Computed values

| crystal | system | theory | remark | result |
|---|---|---|---|---|
| SiCl overlayer on Pt(111) | periodic surface cell of 1.29 square nanometres | r2SCAN+rVV10//rev-vdW-DF2 | the surface itself rearranges | mean formation energy per adsorbate (4.7 per nm², against SiH4(g), HCl(g) and H2(g)) -3.47 eV; mean formation energy per adsorbate (7.8 per nm², against SiH4(g), HCl(g) and H2(g)) -3.15 eV |
| (0001) facet of Ti5Si3, Si/Ti-terminated, with adsorbed N(CH3)2 | periodic surface cell of 1.44 square nanometres | rev-vdW-DF2 | not checked against measurements; the surface itself rearranges; a forced packing, past saturation | mean formation energy per adsorbate (6.9 per nm², against CH4(g), NH3(g) and H2(g)) 1.95 eV |
| (100) facet of TiN, N/Ti-terminated, with adsorbed CH3CH(CH3)O | periodic surface cell of 1.07 square nanometres | RPBE//rev-vdW-DF2 | not checked against measurements; the surface itself rearranges; at best metastable in rev-vdW-DF2; a forced packing, past saturation | mean formation energy per adsorbate (8.4 per nm², against CH4(g), H2O(g) and H2(g)) 5.64 eV |
| layer of I adatoms on the (0001) surface of Ru | periodic surface cell of 1.02 square nanometres | rev-vdW-DF2 | - | mean formation energy per adsorbate (6.9 per nm², against I2(g)) -2.20 eV; mean formation energy per adsorbate (7.9 per nm², against I2(g)) -1.88 eV; mean formation energy per adsorbate (8.8 per nm², against I2(g)) -1.64 eV |
| adlayer of atomic Mo on Mo/Si-terminated tetragonal MoSi2(110) | periodic surface cell of 1.25 square nanometres | r2SCAN+rVV10//rev-vdW-DF2 | not checked against measurements; at best metastable in rev-vdW-DF2 | mean formation energy per adsorbate (17.6 per nm², against Mo(s)) 0.82 eV |
| acac adlayer on Al/Ir-terminated IrAl(110) | 1.79 nm² cell, acac: acetylacetonate | optB88-vdW//rev-vdW-DF2 | not checked against measurements | mean formation energy per adsorbate (0.6 per nm², against CH4(g), H2O(g) and H2(g)) 3.72 eV; mean formation energy per adsorbate (1.1 per nm², against CH4(g), H2O(g) and H2(g)) 3.66 eV; mean formation energy per adsorbate (1.7 per nm², against CH4(g), H2O(g) and H2(g)) 3.69 eV; mean formation energy per adsorbate (2.2 per nm², against CH4(g), H2O(g) and H2(g)) 3.67 eV; mean formation energy per adsorbate (2.8 per nm², against CH4(g), H2O(g) and H2(g)) 3.77 eV; mean formation energy per adsorbate (3.4 per nm², against CH4(g), H2O(g) and H2(g)) 4.05 eV |
| adlayer of TaCp on Al-terminated Al3Ta(110) | periodic surface cell of 1.4 square nanometres | r2SCAN+rVV10//rev-vdW-DF2 | not checked against measurements; a forced packing, past saturation | mean formation energy per adsorbate (5.0 per nm², against Ta(s), CH4(g) and H2(g)) 6.67 eV |
| layer of Si adatoms on the (111) surface of Cu | periodic surface cell of 0.9 square nanometres | optB88-vdW//rev-vdW-DF2 | at best metastable in rev-vdW-DF2 | mean formation energy per adsorbate (15.5 per nm², against SiH4(g) and H2(g)) -0.12 eV; mean formation energy per adsorbate (16.6 per nm², against SiH4(g) and H2(g)) -0.02 eV; mean formation energy per adsorbate (17.7 per nm², against SiH4(g) and H2(g)) 0.12 eV |
| cyclopentadienyl adsorbates on molybdenum (110) | periodic surface cell of 1.75 square nanometres | rev-vdW-DF2 | not checked against measurements | mean formation energy per adsorbate (0.6 per nm², against CH4(g) and H2(g)) 3.43 eV; mean formation energy per adsorbate (1.1 per nm², against CH4(g) and H2(g)) 3.46 eV; mean formation energy per adsorbate (1.7 per nm², against CH4(g) and H2(g)) 3.51 eV; mean formation energy per adsorbate (2.3 per nm², against CH4(g) and H2(g)) 3.56 eV; mean formation energy per adsorbate (2.9 per nm², against CH4(g) and H2(g)) 3.63 eV; mean formation energy per adsorbate (3.4 per nm², against CH4(g) and H2(g)) 3.85 eV |
| an adlayer of atomic Ta on Si-terminated TaSi2(10-12) | 1.53 nm² cell | optB88-vdW//rev-vdW-DF2 | not checked against measurements; the surface itself rearranges; lies above a mixture of thinner and denser layers in rev-vdW-DF2 | mean formation energy per adsorbate (3.9 per nm², against Ta(s)) 0.52 eV |
| hydrogen adatom layer on the aluminum-terminated RuAl(100) surface | periodic surface cell of 1.07 square nanometres | RPBE//rev-vdW-DF2 | not checked against measurements | mean formation energy per adsorbate (0.9 per nm², against H2(g)) -0.16 eV; mean formation energy per adsorbate (13.0 per nm², against H2(g)) -0.11 eV; mean formation energy per adsorbate (16.7 per nm², against H2(g)) -0.11 eV; mean formation energy per adsorbate (20.5 per nm², against H2(g)) -0.11 eV; mean formation energy per adsorbate (22.3 per nm², against H2(g)) -0.10 eV; mean formation energy per adsorbate (23.3 per nm², against H2(g)) -0.07 eV |
| an adlayer of Al(CH3) on Al-terminated Al3Ti(110) | 1.4 nm² cell | optB88-vdW//rev-vdW-DF2 | not checked against measurements | mean formation energy per adsorbate (0.7 per nm², against Al(s), CH4(g) and H2(g)) -0.05 eV; mean formation energy per adsorbate (2.9 per nm², against Al(s), CH4(g) and H2(g)) 0.03 eV; mean formation energy per adsorbate (4.3 per nm², against Al(s), CH4(g) and H2(g)) 0.05 eV; mean formation energy per adsorbate (5.7 per nm², against Al(s), CH4(g) and H2(g)) 0.05 eV; mean formation energy per adsorbate (8.6 per nm², against Al(s), CH4(g) and H2(g)) 0.15 eV; mean formation energy per adsorbate (10.0 per nm², against Al(s), CH4(g) and H2(g)) 0.33 eV |
| an adlayer of atomic Cl on Si-terminated NiSi2(111) | 1.15 nm² cell | optB88-vdW//rev-vdW-DF2 | not checked against measurements | mean formation energy per adsorbate (0.9 per nm², against Cl2(g)) -2.20 eV; mean formation energy per adsorbate (3.5 per nm², against Cl2(g)) -2.16 eV; mean formation energy per adsorbate (5.2 per nm², against Cl2(g)) -2.10 eV; mean formation energy per adsorbate (7.8 per nm², against Cl2(g)) -2.06 eV |
| an adlayer of CH3C on N-terminated ε-TaN(10-11) | 1.12 nm² cell | r2SCAN+rVV10//rev-vdW-DF2 | not checked against measurements; the surface itself rearranges; at best metastable in rev-vdW-DF2; a forced packing, past saturation | mean formation energy per adsorbate (12.5 per nm², against CH4(g) and H2(g)) 3.07 eV |
| layer of F adatoms on the Si-terminated TiSi(210) surface (b < c < a setting) | periodic surface cell of 0.97 square nanometres | rev-vdW-DF2 | not checked against measurements; the surface itself rearranges; lies above a mixture of thinner and denser layers in rev-vdW-DF2 | mean formation energy per adsorbate (14.4 per nm², against F2(g)) -3.72 eV |
| an adlayer of atomic H on Si-terminated tetragonal WSi2(112) | 1.24 nm² cell | rev-vdW-DF2 | not checked against measurements | mean formation energy per adsorbate (16.9 per nm², against H2(g)) -0.17 eV |